{"compound": "CoRuGa₂(110)", "space_group": "Fm3̄m", "method": "DFT (r2SCAN)", "remark": "on (110), O next to Co, H to Ru", "r2SCAN E_act for surface dissociation of H₂O (gas-phase initial state) [eV]": 0.50, "dissociation barrier of adsorbed H₂O (r2SCAN) [eV]": 0.93, "E_TS(H₂O dissociation, r²SCAN) [eV]": 0.5}
{"compound": "Rh3Si", "space_group": "I4/mcm", "system": "(101) surface", "method": "DFT (r2SCAN)", "remark": "on (101), next to Rh", "r2SCAN E_act for surface dissociation of H₂O (gas-phase initial state) [eV]": 0.34, "dissociation barrier of adsorbed H₂O (r2SCAN) [eV]": 0.89, "E_TS(H₂O dissociation, r²SCAN) [eV]": 0.34, "E_FS(H₂O dissociation, adjacent fragments, r²SCAN) [eV]": -0.59}
{"compound": "Lu₂V₂Si₃O₁₂", "space_group": "I4₁/acd", "method": "r2SCAN+U+rVV10", "modulus of rigidity [GPa]": 86, "tensile modulus [GPa]": 222}
{"compound": "La₂GeS", "space_group": "R3̄m", "method": "DFT (r2SCAN)", "B_0 [GPa]": 64}
{"compound": "luzonite Ga₃AlAs₄", "space_group": "P4̄3m", "experiment": "Ga0.75Al0.25As (alloy, F-43m): band gap = 1.81 eV (film, 300 K, direct, reflectivity)", "method": "HSE06 with spin-orbit coupling", "computed band-gap energy [eV]": 1.63}
{"compound": "LaNi₂Si₂", "space_group": "I4/mmm", "method": "DFT (r2SCAN)", "B_0 [GPa]": 123}
{"compound": "Cu₂Ta₄O₁₁", "space_group": "C2/c", "method": "DFT (r2SCAN)", "optical dielectric constant calculated with r2SCAN": 5.86}
{"compound": "Ba₂HfO₄(001)", "space_group": "I4/mmm", "method": "r2SCAN+rVV10", "ionization potential (semilocal DFT) [eV]": 3.92, "CBM depth below vacuum (semi-local functional) [eV]": 0.16}
{"compound": "Cs₈Zr₄Ti₁₂O₃₅Te", "space_group": "P1", "method": "DFT (r2SCAN)", "formation energy [eV per atom]": -3.09}
{"compound": "Sr₃SiO", "space_group": "P6₃cm", "method": "hybrid DFT (HSE06)", "formation energy [eV per atom]": -1.30}
{"compound": "Si₂B₇C₂P₇", "space_group": "P3m1", "method": "r2SCAN+rVV10", "D_calc [g/cc]": 3.03, "E_coh per atom [eV per atom]": 5.63}
{"compound": "Li₂ScSiN₃", "space_group": "C2/m", "system": "treated as non-magnetic", "method": "DFT (r2SCAN)", "V/N [Å^3/atom]": 10.1}
{"compound": "Ti₂CuAl₅", "space_group": "P4/mmm", "method": "DFT (r2SCAN)", "D_calc [g/cc]": 4.08, "energy relative to competing phases [meV per atom]": -15, "E_coh per atom [eV per atom]": 4.34, "total density of states (TDOS) at E_F [per eV per atom]": 0.33}
{"compound": "BaBe₄SnO₇", "space_group": "P6₃mc", "method": "r2SCAN+rVV10", "net spin moment [μ_B/atom]": 0.00}
{"compound": "GaSi₃Sb", "space_group": "Cc", "method": "r2SCAN+rVV10", "V/N [Å^3/atom]": 23.1}
{"compound": "L21 Ni₂TaAl(111)", "system": "treated as non-magnetic", "method": "DFT (r2SCAN)", "work function φ [eV]": 4.62}
{"compound": "Na₂Sr₃(O₂)₄", "space_group": "C2/c", "method": "hybrid DFT (HSE06)", "net spin moment [μ_B/atom]": 0.00}
{"compound": "La2RuCu2", "space_group": "Cmcm", "method": "DFT (r2SCAN)", "D_calc [g/cc]": 7.68, "energy relative to competing phases [meV per atom]": 39, "E_coh per atom [eV per atom]": 4.57, "total density of states (TDOS) at E_F [per eV per atom]": 0.60}
{"compound": "LiCuAl₂(111)", "space_group": "F4̄3m", "method": "DFT (PBEsol)", "E_surf [J/m^2]": 0.87}
{"compound": "Ca₃(BO₃)As", "space_group": "P6₃/mmc", "method": "hybrid DFT (HSE06)", "computed band-gap energy [eV]": 3.06}
{"compound": "BiScO₄", "space_group": "P2/c", "method": "hybrid DFT (HSE06)", "net spin moment [μ_B/atom]": 0.00}
{"compound": "LiGa₂Al₃O₈", "space_group": "P4₃32", "method": "DFT (r2SCAN)", "D_calc [g/cc]": 4.59, "energy relative to competing phases [meV per atom]": -31, "E_coh per atom [eV per atom]": 5.74}
{"compound": "Ho₂InGe₂(221)", "space_group": "P4/mbm", "method": "DFT (r2SCAN)", "E_surf [J/m^2]": 0.97}
{"compound": "Co3Si4O10Cl2", "space_group": "C2/m", "system": "scheme: MBD-FI, parts: layers", "method": "HSE06+TS (on r2SCAN+U+rVV10's structures, with its gain from restacking)", "exfoliation energy per unit area (HSE06+TS-vdW) [meV/Å^2]": 23.4}